Simulation summary

At the AM05 level, Ca2Ni4InSb3 [C222] shows an electronic DOS in a window of about ±0.4 eV centered on the Fermi energy of 0.573 states/eV per atom.